hcp terbium (space group P6_3/mmc) / revPBE+D3 (remark: 4f moments left out) / spin moment at the Tb site 0.00 μB [measured: ordered moment = 9.5 μB (hcp, for Tb, neutron diffraction)]